[HSE06+D3] SiAsS (P2221): ΔEf = -0.41 eV per atom
[r2SCAN+D4] Ti15S28 (P312), (0001) facet: electron work function = 5.65 eV
[r2SCAN+rVV10] In2SbSe2 (R-3m): net magnetic moment μ = 0.00 μB per atom
[r2SCAN meta-GGA] GdYAl2O6 (Pmn21) (remark: the magnetic order is undecided): maximum atomic magnetic moment μ_max = 6.86 μB, magnetization = 0.79 T, magnetic energy difference ΔE = E_other − EFM (lowest-energy other order) = 0.0 meV per magnetic atom
[r2SCAN meta-GGA] TiV2O7 (Pa-3): elongation of the Wulff shape = 1, flatness of the equilibrium crystal shape = 1, fractional area of the dominant set of symmetry-equivalent faces on the Wulff polyhedron = 100 %, surface energy weighted by Wulff facet area fractions = 0.39 J/m2, formation energy E_f of 5 nm NPs = -2.694 eV per atom, degree of sphericity of the equilibrium crystal habit = 0.81
[r2SCAN meta-GGA] Ca2MgIr2 (Immm): shear modulus = 33 GPa, Young's modulus E = 87 GPa
[r2SCAN meta-GGA] Mg24HgZn7O32 (P4/mmm): volume per atom = 9.6 Å^3/atom
[r2SCAN meta-GGA] Au2GaAl3 (Pn-3m), (211) surface: E_surf = 1.30 J/m2
[the study of doping limits (r2SCAN+rVV10, against HSE06's band edges)] Ga4Sb3As (P63mc): VBM-referenced Fermi energy at the hole-doping limit = -1.02 eV, n-type doping limit below the CBM = -0.25 eV
[r2SCAN+U+rVV10] Cu4GeO6 (C2): B0 = 47 GPa
[r2SCAN meta-GGA] BeBCN3 (C2221): ΔEf = -0.72 eV per atom
[r2SCAN+rVV10] MgCdSiS4 (I-4): shear modulus = 21 GPa, Young's modulus E = 55 GPa
[r2SCAN meta-GGA] W2NiRhB2 (Pmn21), (010) facet, NSP calculation: E_surf = 3.06 J/m2
[r2SCAN meta-GGA] Gd3ScO6 (Cmc21), (221) facet: E_surf = 1.14 J/m2
[r2SCAN meta-GGA] VFeOsAl (F-43m), (311) facet, NSP calculation: E_surf = 3.56 J/m2
[HSE06 hybrid DFT] LuBi2InS6 (Pmn21): calculated direct band gap = 2.28 eV, calculated band gap in the presence of spin-orbit coupling = 1.84 eV